Calculated properties

We ran r2SCAN on CeZr6Sn16TcO48 (space group C2/m) and found that its density is 6.49 g/cm^3, its decomposition energy (negative if stable) is 114 meV atom⁻¹ and its cohesive energy E_c is 5.53 eV per atom.

We ran r2SCAN+U on 2H-barium manganite (space group P6₃/mmc) and found that its density is 5.83 g/cm^3 and its decomposition energy (negative if stable) is -25 meV atom⁻¹. Experimentally, BaMnO3 (β, hexagonal, P63/mmc) has a density of 6.07 g/cm³ (pycnometry).